1. rhombohedral ZnGaAsS [R3m]: DD-RSH-CAM calculated lowest direct band-gap energy E_dir 2.058 eV